Simulation summary

tetragonal barium titanate, Gd substituting for Ti (GdTi) by r2SCAN with HSE06 band edges + a polaron self-interaction correction (remark: the perfect host is probably unstable at 0 K; a charge may not be stable; this method missed its lab check on levels) => zero-phonon line for electron capture in charge state 0 2.95 eV, dFC (electron capture, initial charge state 0) 0.91 eV, mean energy of the phonons coupled to electron capture by a center of charge 0 57 meV, lower bound on the electron–phonon coupling strength (Huang–Rhys S) for electron capture at defect charge 0 16.1, classical nonradiative multiphonon (NMP) barrier for electron capture in charge state 0 1.14 eV, luminescence band width at 300 K for capture of an electron by the defect with charge 0 0.60 eV
CuAl2 (I4/mcm), free-standing 1.1 nm thick (100) film, 11 atomic layers, both faces Al-terminated and cut 1.09 Å above the next Al layer, with 3.5 O atoms/nm² adsorbed in an ordered layer on the top face, 300 K, current along [010] by PBEsol on rescaled r2SCAN geometries (remark: not checked against measurements; partly reconstructed from the ideal cut) => conductance per unit width in the ballistic limit (Fermi energy shifted by -0.2 eV) 7.62 G₀/nm, conductance per unit width in the ballistic limit (Fermi energy shifted by -0.1 eV) 7.20 G₀/nm, conductance per unit width in the ballistic limit (Fermi energy shifted by +0.1 eV) 7.32 G₀/nm, conductance per unit width in the ballistic limit (Fermi energy shifted by +0.2 eV) 7.75 G₀/nm